Simulation summary

1. anatase TiO2 with 4 interstitial H and 1 Ti vacancy in 8 formula units, lowest arrangement found, stress-free, space group P1, the ideal anatase cell's axes a ≤ b, single domain at 0 K and fixed strain: DFT-PBEsol (remark: the same calculation in r2SCAN+rVV10 missed its lab check) a-axis large-signal dielectric constant κ for a ±1 MV/cm field swing 48.2, field-induced polarization along a at 1 MV/cm (stiffer sense) 4.10 μC/cm², capacitive energy density at an a-axis electric field of 1 MV/cm with the stiffer polarity 2.03 J/cm³, dielectric polarisation induced along a by a 1 MV cm⁻¹ field in the higher-permittivity sense 4.26 μC/cm², ESD at 1 MV/cm along a (softer bias polarity) 2.14 J/cm³
2. RP-type layered perovskite Sr2TiO4, (001) film at -3% biaxial strain, space group Cmce, the ideal Ruddlesden-Popper cell's axes a ≤ b, single domain at 0 K and fixed strain: DFT-PBEsol (remark: the same calculation in r2SCAN+rVV10 missed its lab check) ΔD/(ε_0 ΔE) normal to the film between E = ±1 MV/cm 24.2, P_ind normal to the film (E = 1 MV/cm) 2.06 μC/cm², out-of-plane energy storage density at 1 MV/cm 1.02 J/cm³
3. rutile-phase TiO2, (110) film clamped to the lattice of SnO2, space group Ima2, the ideal rutile cell's axes a ≤ b, single domain at 0 K and fixed strain: r2SCAN+rVV10 with PBEsol's Born charges and ε∞ (remark: this method missed its lab check; the cell is polar, so this may be a frozen ferroelectric's response; undoped rutile TiO2 comes out much too soft) ΔD/(ε_0 ΔE) normal to the film between E = ±1 MV/cm 43.8, P_ind normal to the film (E = 1 MV/cm) 3.79 μC/cm², out-of-plane energy storage density at 1 MV/cm 1.89 J/cm³
4. anatase-phase TiO2/HfO2 superlattice with (001) interfaces, 2 and 2 cation planes in turn, stress-free, space group P21/m, the ideal anatase cell's axes a ≤ b, single domain at 0 K and fixed strain: DFT-PBEsol (remark: the same calculation in r2SCAN+rVV10 missed its lab check) relative permittivity perpendicular to the layers, evaluated between ±1 MV/cm 17.3, induced dipole moment per unit volume perpendicular to the layers at 1 MV/cm 1.44 μC/cm², stored energy density ∫E dP from 0 to 1 MV/cm normal to the layers 0.72 J/cm³